crystal; case; theory; remark; result
CHCHCCH adsorbed on the Rh(100) surface; -; r2SCAN+rVV10//rev-vdW-DF2; the same calculation in rev-vdW-DF2 missed its lab check; reaction energy of formation from gaseous CH₄ and gaseous H₂ 3.46 eV
CH3O adsorbed on Ir(211) precovered with 1.6 (Cp) per nm²; 1.82 nm² cell; RPBE//rev-vdW-DF2; the same calculation in rev-vdW-DF2 missed its lab check on clean surfaces; E_form (ref. CH₄(g), H₂O(g), H₂(g)) 1.15 eV
a C vacancy near the interface of SiO2 on the polar faces of 4H-SiC; 3.1 Å into the 4H-SiC from interface 2, the C face, (000-1), of 4H-SiC against SiO2, at a site bonded to 4 Si, Fermi level at the VBM of 4H-SiC, against graphite; HISS; "one site in one model; involves a charge that breaks a bond of the interface's own; not checked against measurements"; "E^f (q = -1) 7.84 eV; E^f (q = -2) 11.09 eV"
Ge vacancy near the SiO₂/strained Si₀.₇₅Ge₀.₂₅(110) interface (in-plane lattice parameter of Si); 2.6 Å into the Si0.75Ge0.25 from interface 2, at a site bonded to 4 Si, Fermi level at the VBM of Si0.75Ge0.25, against Ge; hybrid DFT (HSE06); "one site in one model; includes a wider rearrangement of the stack; the defect moves or rebonds away from this site; not converged with the cell's size; not checked against measurements"; E^f (q = 0) 3.50 eV
Si substituting for C close to the interface between Al₂O₃ and 4H-SiC(0001); 5.8 Å into the 4H-SiC from interface 2, the C face, (000-1), of 4H-SiC against Al2O3, at a site bonded to 4 Si, Fermi level at the VBM of 4H-SiC, against Si and graphite; DFT (r2SCAN); "one site in one model; not checked against measurements"; "E^f (q = +2) 4.24 eV; E^f (q = +1) 3.94 eV; E^f (q = 0) 4.05 eV"
O vacancy near the interface of a SiO₂ layer on the polar faces of Al₀.₂₅Ga₀.₇₅N; 2.6 Å into the amorphous SiO2 from interface 1, the metal face, (0001), of Al0.25Ga0.75N against SiO2, at a site bonded to 2 Si, Fermi level at the VBM of Al0.25Ga0.75N, against O2 molecules; HISS; "one site in one model; not checked against measurements"; "E^f (q = +2) 1.71 eV; E^f (q = +1) 3.91 eV; E^f (q = 0) 5.24 eV"
Ni(CH2CHCH2)Cp adsorbed on Si-terminated NiSi2(111) precovered with 5.2 CH3 per nm²; lateral cell area: 1.15 nm²; rev-vdW-DF2; this method missed its lab check on clean surfaces; "formation energy relative to gaseous Ni(CH2CHCH2)Cp -0.72 eV; ΔE_ads relative to the clean surface (positive = weaker adsorption) 1.00 eV"
SiI₂CH₃ on Si-terminated HfSi(210) (b < c < a setting); -; rev-vdW-DF2; this method missed its lab check; formation energy referenced to gas-phase CH₄, SiH₄, HI and H₂ -3.46 eV
atomic H on tetragonal-phase MoSi₂(112), Si termination, precovered by 9.7 CO groups per nm²; lateral cell area: 1.24 nm²; optB88-vdW//rev-vdW-DF2; "the same calculation in rev-vdW-DF2 missed its lab check on clean surfaces; the surface itself rearranges; the layer rearranges into a lower form than its reference; may include a further rebuilding of the surface"; "E_f [reference species: H₂(g)] 1.89 eV; ΔE_ads relative to the clean surface (positive = weaker adsorption) 2.42 eV"
SiH₃SiHSiH₃ adsorbed on the CH₃O-precovered Si-terminated NbSi₂(101̄2) surface (7.8 CH₃O/nm²); lateral cell area: 1.53 nm²; r2SCAN+rVV10//rev-vdW-DF2; "the same calculation in rev-vdW-DF2 missed its lab check on clean surfaces; the surface itself rearranges; the layer rearranges into a higher form than its reference, and a lower one may exist"; reaction energy of formation from gaseous SiH₄ and gaseous H₂ 0.67 eV
interface-adjacent H interstitial in the SiO₂/GaN(11̄00) heterostructure; 0.1 Å into the amorphous SiO2 from interface 1, bonded to 1 O at charge +1, bonded to 1 Si at charge -1, Fermi level at the VBM of GaN, against H2 molecules; HISS; "one site in one model; the H stays a proton, with its electrons on the stack's own atoms; not checked against measurements"; E^f (q = 0) 0.62 eV
O-vacancy defect near the interface of an amorphous La₂O₃ film on amorphous SiO₂; site in the amorphous SiO₂ film, 5.8 Å off interface 2, CN = 2 (Si), electron chemical potential at the a-La₂O₃ VBM, with respect to O₂ molecules; DFT (r2SCAN); "one site in one model; includes a wider rearrangement of the stack; not converged with the cell's size; an unsure charge correction; not checked against measurements"; E^f (q = +2) 1.75 eV